Calculated properties

Crystal, Symmetry, Method, Remark, E_form [eV atom⁻¹]
tetragonal HfCoNiSi2, "I-4m2, tetragonal", PBE, doubtful: it includes the strain energy of another functional's geometry, -0.73
Hf2Ti2NbC3N2, Imm2, PBE, doubtful: it includes the strain energy of another functional's geometry, -1.18